Calculated properties

With r²SCAN, we obtain for Mo4Al [I4/m] a mean imaginary part of the interband dielectric function from 800 to 2500 nm of 44.
Calculations on HfRhZnAl [F$\bar{4}$3m, No. 216] with r²SCAN yield a mean imaginary part of the interband dielectric function from 800 to 2500 nm of 24.
With r²SCAN, we obtain for HfNbGe [I4/mmm, No. 139] a mean imaginary part of the interband dielectric function from 800 to 2500 nm of 32.
With r²SCAN, we obtain for Mg$_3$Al$_5$ [P6$_3$/mmc, No. 194] a mean imaginary part of the interband dielectric function from 800 to 2500 nm of 115.